Task: estimate the one-shot HSE06 on r2SCAN+rVV10 orbitals and geometries result for a free-standing (112) slab of tetragonal (P42/nmc) HfO₂ with 8 cation layers (H₂O adsorbed on both surfaces at 4 per 36 Å² each, indexed to lattice parameters 3.6, 3.6 and 5.2 Å) (remark: not checked against measurements; it may have no barrier to the lower form; some molecules are loosely bound and turn easily; sensitive to the arrangement of H; only metastable; the k-mesh can miss a band edge).
Answer: Eea relative to the bulk conduction-band edge (mean of both sides) 0.67 eV

Q: What does ωB97M-V//ωB97X-D3(BJ) give for the dissociation of gaseous HfCl(NH₂)₃⁺ into Hf(NH₂)₃ and Cl⁺ (remark: not checked against measurements)?
A: The energy of dissociation at 0 K is 9.73 eV.

Q: What does LAK on r2SCAN geometries give for a Ga atom (bonded to 4 O; to 5 O without the defect; 3.94 Å from the defect) at an O vacancy (charge 0; the missing O was bonded to 2 Ga and 2 Zn; nearest metals Zn at 1.6 Å, Ga at 1.6 Å, Zn at 2.2 Å, Ga at 2.3 Å and Ga at 3.2 Å) in amorphous Ga-Zn oxide (Ga:Zn = 5:1) (remark: such values missed their lab check; a learned potential made the glass)?
A: The ⁷¹Ga quadrupolar coupling constant C_Q is 20.1 MHz.

Task: estimate the harmonic transition-state theory on r2SCAN+rVV10//rev-vdW-DF2 result for SiH₂Cl(ads) → SiH₂(ads) + Cl(ads) on hexagonal MoSi₂(101̄1) (Si termination) (remark: the same calculation in rev-vdW-DF2 missed its lab check on barriers; a pose with a barely broken bond is lower; the path may rise further; only an estimate, as no saddle converged).
Answer: log10 of the forward rate constant in s⁻¹ at 200 °C 11.8, log10 of the forward rate constant in s⁻¹ at 300 °C 11.8 and log10 of the forward rate constant in s⁻¹ at 400 °C 11.9

Q: What does HSE06 ΔSCF on r2SCAN+rVV10 geometries give for a Hf atom (in C13H17HfO; bonded to O and 10 C, and to Si of the surface) of the adsorbed product of the step Si-H* + Hf(MeCp)2Me(OMe) → Si-Hf(MeCp)2(OMe)* + CH4 on Si(100)-(2×1) with two H atoms per dimer, one at each end (adsorbate coverage of 0.85 per nm²) (remark: not checked against measurements; the product may have lower forms; less sure for a transition metal in a compound)?
A: The core-level Hf 4f7/2 binding-energy shift (relative to Hf bonded to O and 11 C in gaseous Hf(MeCp)2Me(OMe)) is -0.34 eV.

Task: estimate the PBEsol result for vacancy-compensated Mg-doped wurtzite GaN (Mg on 12.5% of cation sites, vacancies on 4.17% of N sites) (zero stress, one Ga₄₂Mg₆N₄₆ special quasirandom structure (SQS)) (remark: not checked against measurements).
Answer: a lattice parameter 3.216 angstrom and lattice constant c 5.217 angstrom

Task: estimate the harmonic transition-state theory on optB88-vdW//rev-vdW-DF2 result for the reaction SiCl2CH3* → CH3* + SiCl2* on Co/Si-terminated CoSi(100) (remark: the same calculation in rev-vdW-DF2 missed its lab check on barriers).
Answer: log10 of the forward rate constant in s⁻¹ at 200 °C 1.2, log10 of the forward rate constant in s⁻¹ at 300 °C 3.2, log10 of the forward rate constant in s⁻¹ at 400 °C 4.6 and log10 of the reverse rate constant in s⁻¹ at 300 °C, per site at unit coverages 8.2

Task: estimate the r2SCAN+rVV10 result for the reaction O-Si(nPr)Cl2* + H2O → O-SiCl2(OH)* + C3H8 (co-reactant's ligand exchange; following O-H* + Si(nPr)Cl3 → O-Si(nPr)Cl2* + HCl; the grafted Si is bonded to one O of the surface) on SiO₂(101) surface (α-cristobalite) bearing 4.9 OH/nm² as single silanols (surface supercell of 1.63 nm²).
Answer: TS distance between the H and C atoms that become bonded 1.39 angstrom, TS distance between the Si and O atoms that become bonded 1.72 angstrom, R(O-H) in the transition-state geometry, bond broken 1.23 angstrom, R(Si-C) in the transition-state geometry, bond broken 2.12 angstrom and lower bound on the imaginary vibrational wavenumber of the transition state 1303 1/cm

Q: What does LDA give for rutile TiO2 with 1 Nd for Ti and 1 F for O in 8 formula units (lowest arrangement found, stress-free, space group P1, the ideal rutile cell's axes a ≤ b, single domain at 0 K and fixed strain) (remark: the same calculation in r2SCAN+rVV10 missed its lab check; the rutile cell is partly reconstructed; the cell is polar, so this may be a frozen ferroelectric's response; undoped rutile TiO2 comes out much too soft)?
A: The minimum eigenvalue of the total (electronic + ionic) dielectric tensor is 14.1, the intermediate principal component of the diagonalized static dielectric tensor is 43.1 and the ε_static (largest eigenvalue) is 46.7.

Task: estimate the ωB97M-V//PBE0-D3(BJ) result for the gas-phase reaction SbI3 + HF → SbFI2 + HI (remark: not checked against measurements).
Answer: ΔH_rxn at 298 K 34.0 kJ/mol, free energy change ΔG for the reaction at 298 K, 1 bar 29 kJ/mol, free energy change ΔG for the reaction at 500 K, 1 bar 24 kJ/mol and free energy change ΔG for the reaction at 700 K, 1 bar 19 kJ/mol

Task: estimate the harmonic transition-state theory on RPBE//rev-vdW-DF2 result for the surface reaction CH₃C(ads) → CH₃(ads) + C(ads) on Si-terminated MnP-type RhSi(011) (indexed with b < a < c).
Answer: log10 of the forward rate constant in s⁻¹ at 200 °C -4.2, log10 of the forward rate constant in s⁻¹ at 300 °C -1.1, log10 of the forward rate constant in s⁻¹ at 400 °C 1.1 and log10 of the reverse rate constant in s⁻¹ at 300 °C, per site at unit coverages -2.1

Q: What does HSE06-D3(BJ)//r2SCAN+rVV10 give for the reaction GaCl(g) → GaCl* (adsorption of a growth species) on clean GaP(001)-2×4 with mixed dimers (2.36 nm² cell) (remark: a bond of the slab itself opens; its k-points omit Γ, so the gap may be too wide)?
A: The calculated gap of the thin slab with its surface states (before adsorption) is 1.93 eV, the highest occupied level of the slab (before adsorption, relative to vacuum) is -5.05 eV, the lowest unoccupied level of the slab (before adsorption, relative to vacuum) is -3.12 eV, the calculated gap of the thin slab with its surface states (with the molecule adsorbed) is 1.91 eV, the highest occupied level of the slab (with the molecule adsorbed, relative to vacuum) is -5.43 eV and the lowest unoccupied level of the slab (with the molecule adsorbed, relative to vacuum) is -3.52 eV.